Calculated properties

Formula; Space group; System; Theory; Volume [Å³ per atom]
monoclinic CdO7Si2Zr; No. 5; under uniaxial strain of -1.5% in the [100] direction; HSE; 12
monoclinic Br2C6N4S2; No. 14; external pressure of 6 GPa; HSE06+D3; 13
LaNbCo4; F-43m; -; MACE-MPA-0 (machine-learned potential); 14
orthorhombic Pt3Sb2Zn; No. 63; -; HSE; 19
monoclinic B2GaIn2N5; No. 8; -; PET-MAD-S 1.6 (machine-learned potential); 10
cubic Co2NbPb; No. 225; -; GGA-PBEsol; 15
Pd4In; Imma; -; r²SCAN; 16
rhombohedral Pb4Se5Sn; No. 166; -; PET-MAD-S 1.6 (machine-learned potential); 29